First-principles data

r²SCAN+U, at 300 K with vibrations gives Mn$_{4}$CaO$_{5}$ (space group R-3m, #166) a r2SCAN+U volume at 300 K including vibrational effects of 11.64 Å^3/atom.

r²SCAN+U, at 300 K with vibrations predicts that CrFeO$_{3}$ (space group R3c, #161) has a r2SCAN+U volume at 300 K including vibrational effects of 10.01 Å^3/atom.

r²SCAN+U, at 300 K with vibrations predicts that Mo$_{2}$Ca$_{3}$O$_{7}$ (space group Cc, #9) has a r2SCAN+U volume at 300 K including vibrational effects of 12.85 Å^3/atom.